DFT results

formula & space group & case & functional & remark & result & measured \\
\hline
PbSc$_2$Te$_4$ & R$\bar{3}$m & - & rVV10 & - & volume 32 Å^3/atom & - \\
In & Cmme & at 1 GPa & CHGNet 0.3.0 (machine-learned potential) & doubtful & G$_{VRH}$ 3.63 GPa; E$_{Hill}$ 10.59 GPa; ν$_{VRH}$ 0.459; aggregate compressional wave velocity V$_P$ 2.606 km/s; isotropic aggregate V$_S$ 0.716 km/s; Debye characteristic temperature from elastic data 81.13 K & In (A6 (tetragonal), I4/mmm) at ambient pressure: Poisson's ratio 0.455; In (A6, I4/mmm) at ambient pressure: shear modulus 3.68 GPa; In (I4/mmm) at ambient pressure: Young's modulus 10.8 GPa (in tension), longitudinal speed of sound 2.46 km/s (298 K), transverse speed of sound 0.74 km/s (293 K); In (tetragonal, I4/mmm) at ambient pressure: Debye temperature 110 K (calorimetric) \\
Cd3HgTe4 & P-43m & +1% biaxial strain in the (001) plane & Stillinger-Weber (force field) & - & volume 34 Å^3/atom & - \\
In$_5$AlAs$_2$Sb$_4$ & P3m1 & - & DFT (PBEsol) & doubtful: it includes the strain energy of another functional's geometry & formation energy per atom -0.1 eV/atom & - \\
YScInN3 & P3m1 & - & PET-OMAD-S (machine-learned potential) & without LO-TO splitting & top zone-centre optical mode 600 cm-1 & - \\
MgSnSeTe & P$\bar{6}$m2 & - & rev-vdW-DF2 & - & volume 36 Å^3/atom & - \\
ordered KCl$_{0.5}$Br$_{0.5}$ & R$\bar{3}$m & +1.5% [11$\bar{2}$0] uniaxial strain & DFT (PBE) & - & strain energy E$_s$ 0.216 meV/atom; uniaxial stress σ (positive in tension) 0.266 GPa & - \\
YGaAl$_2$N$_4$ & P3m1 & - & DFT-LDA & - & direction-averaged hole mass m$_h$ (harmonic mean) 0.821 m0 & - \\